Compound & Case & Functional & Shortest Sc–C bond length (central atom to ligand) [Å] & Largest Sc–C separation between centre and ligand [Å] & Sc–S distance [Å] & Centroid–Sc–centroid angle of the Cp rings [deg] & Smallest Cp–Sc–S bond angle [deg] & Widest angle at scandium between a cyclopentadienyl ring centroid and sulfur [deg] \\
\hline
gaseous ScCp2(SH)⁻ & doublet, anion of: bis(cyclopentadienyl)(sulfanyl)scandium & ωB97X-D3(BJ) & 2.474 & 2.533 & 2.557 & 136 & 110 & 114 \\